Calculated properties

r²SCAN predicts that Cd2MgSSe2 (Cm) has a bulk elastic modulus of 54 GPa. PET-OMAD-S (machine-learned potential) gives SSeSn3Te (C2/m) (C2 order with 57% unlike pairs) a bulk elastic modulus of 50 GPa. SevenNet-l3i5 (machine-learned potential) gives Sr2Mg2ZnAu3In4 (Cm) a bulk elastic modulus of 45 GPa. HSE predicts that Ga2Ir2Sn (P-3m1) has a bulk elastic modulus of 173 GPa. GGA-PBEsol gives AlPS2Se2 (P1) a bulk elastic modulus of 23 GPa. PET-OMat-S (machine-learned potential) predicts that V2Si (I4/mmm) has a bulk elastic modulus of 187 GPa. PET-OMat-S (machine-learned potential) gives CdCu4Zr (F-43m) a bulk elastic modulus of 118 GPa. MACE-MPA-0 (machine-learned potential) gives As2Ni8P (C2/m) a bulk elastic modulus of 180 GPa. EAM (force field) gives Co2Pt4AuCu (P4mm) a bulk elastic modulus of 213 GPa. r²SCAN predicts that Ba3Mo2O9 (R-3m) has a bulk elastic modulus of 104 GPa. GGA-PBEsol gives Cu6HfY2 (P6/mmm) a bulk elastic modulus of 102 GPa. GGA-PBEsol predicts that NiSe2 (Pbca) (on the lattice of PdSe2) has a bulk elastic modulus of 45 GPa.